First-principles data

CuFeSe2 (space group P-42m) / r²SCAN / formation energy: -0.39 eV/atom
Cs2NaPd3IrTe6 (space group R-3m) / r2SCAN+rVV10 / volume: 30.2 Å³/atom
BiMnCrO5 (space group Pbam) / r2SCAN+U (remark: the magnetic order is undecided) / largest atomic moment: 3.21 μB / magnetisation: 0.75 T / size of the spin polarisation at Fermi level: 100 % / lead of parallel spins over the best other order: 4 meV per magnetic atom
Ca2Al3Si5 (space group Pm) / r²SCAN / formation energy: -0.26 eV/atom
ErTeI (space group Pmmn) / PBEsol, with the gap widened to HSE06's (remark: 4f levels left out) / electronic permittivity with the gap widened to HSE06's: 6.0 / static permittivity with the gap widened to HSE06's: 13.2
Nb3B4Se (space group P-6m2) / r²SCAN / volume: 11.2 Å³/atom
SrPtH4 (space group Immm) / r2SCAN+rVV10 / bulk modulus: 45 GPa
Mo3Ir (space group Pm-3n) / PBEsol / volume: 15.1 Å³/atom